Q: What does r2SCAN give for an In atom (bonded to 6 O; 3.94 Å from the defect) at interstitial H (charge -1; as H on metal; nearest metals Ga at 1.6 Å, Zn at 1.8 Å, Zn at 2.9 Å, Ga at 3.1 Å and Zn at 3.5 Å) in amorphous InGaZnO4 (remark: such values missed their lab check, which had only other elements; a learned potential made the glass; usually not the lowest form at this charge; includes a lasting rearrangement of the glass)?
A: The C_Q(¹¹⁵In) is -208 MHz and the ηQ is 0.87.